First-principles data

| crystal | system | functional | ionization energy [eV] |
|---|---|---|---|
| c-BN(110) surface | 7.6 Å slab | DFT-HSE06 | 7.50 |